Simulation summary

Compound, Symmetry, Theory, Result
olivine GeNaO4Y, -, DFT (r2SCAN), bulk modulus B 96 GPa
tetragonal Heusler FeRh2Sn, -, r²SCAN+DMFT at 600 K with a fixed double counting, "DMFT luminous transmittance of a 10 nm thick metallic film 22 %; band gap in the paramagnetic state (DMFT optics) 0.0 eV; DMFT optical conductivity integrated up to 0.5 eV, normalized to the band-structure value 121 %; α(5000 nm) from DMFT 27.4 per μm; reflectivity at 5000 nm (DMFT) 83 %; share of incident solar energy absorbed by a flat surface in DMFT 38 %"
tetragonal Ag2BeS4Sn, No. 121, r²SCAN's bands fitted to HSE06's (with spin-orbit coupling), "HSE06 band gap of the underlying bands, including spin–orbit coupling 1.45 eV"
monoclinic Mg2S3Zn, No. 9, DFT (r2SCAN), "max. principal κL (300 K, BTE, r2SCAN) 14.02 W/(m·K); r2SCAN isotope effect P = (κ_pure − κ_nat)/κ_nat on the lattice thermal conductivity at 300 K 3.72 %"
orthorhombic O4TiV, No. 20, r²SCAN+U, average volume per atom 11.2 Å³/atom
trigonal LiLuSTe, No. 156, G0W0 with spin-orbit coupling, computed VBM–CBM gap 2.86 eV
monoclinic B3LiS6Sr, No. 9, r²SCAN+rVV10, crystallographic density Dx 2.36 g/cm^3; E_compound − E_competing phases 8 meV atom⁻¹; atomisation energy per atom 4.74 eV/atom
tetragonal AgCdCuSiTe4, No. 82, phonons at Γ and the response to a field (r²SCAN), low-frequency dielectric constant used as input to AMSET 12.0; effective polar-mode energy Epo 19 meV